DFT results

[PBEsol+D3(BJ)-ATM] zinc-blende InAs (F-43m), +2.25% biaxial strain in the (110) plane, other dimensions held: wavenumber of the lowest-lying optical phonon at the Brillouin zone centre (negative if imaginary) = 202.7 cm^-1